DFT results

According to r2SCAN+rVV10, Ti₄NiBi₂ (I4/mcm, no. 140) has a density of 8.28 g/cm³, a cohesive energy of 4.59 eV/atom and a states at Fermi level of 0.57 per eV per atom.
At the PBE level, ScB₂C₂ (Pbam, no. 55) shows a density of 3.25 g/cm³, a cohesive energy of 6.93 eV/atom and a states at Fermi level of 0.20 per eV per atom. Experimentally, ScB2C2 (Pbam) has a density of 3.35 g/cm³ (from unit cell).